First-principles data

GeHRuY (P4/nmm) / r2SCAN / formation energy -0.73 eV/atom